Computed values

crystal & symmetry & theory & formation energy [eV per atom] \\
\hline
rhombohedral Hf7 O16 Sr2 & R$\bar{3}$ & r2SCAN+rVV10 & -3.80 \\
Ba3Tc2O8 & R-3m & r2SCAN meta-GGA & -2.38 \\
trigonal La8 O26 Pb1 Si6 Sr1 & P3 & r2SCAN meta-GGA & -3.45 \\
rhombohedral In1 Na1 O2 & R$\bar{3}$m & r2SCAN+rVV10 & -1.94 \\